Within AM05, SnGe5Se5Te (P2/m) (at 3 GPa) is found to have a power reflection coefficient at 589 nm of 76.73 %, a refractive index at a wavelength of 589 nm of 3.628, a 589 nm extinction coefficient of 6.399, a refractive index at a wavelength of 193 nm of 1.422 and a 193 nm extinction coefficient of 1.822.

Li2InBS4 (I-4, no. 82) was studied in PBEsol, where its average electron effective mass equals 0.41 m₀.

BaMoPO6 (P-31c, no. 163) was studied in PBEsol, where its largest local spin magnetic moment μ_spin equals 0.778 Bohr magnetons.

LiUO3 (R-3c, no. 167) was studied in PBEsol+SOC, where its magnetization M equals 0.15 μB/atom.